Simulation summary

learned potential, on a structure that it relaxed and DFT didn't gives a (11-20) slab of Sn<sub>2</sub>PtNi (P-6m2, No. 187) an adsorption energy of CH3 by a learned potential, on a structure that it relaxed and DFT didn't of 0.47 eV.
learned potential, on a structure that it relaxed and DFT didn't predicts that the (100) surface of PrCoSi3 (I4mm) has an adsorption energy of CH3 by a learned potential, on a structure that it relaxed and DFT didn't of 0.17 eV.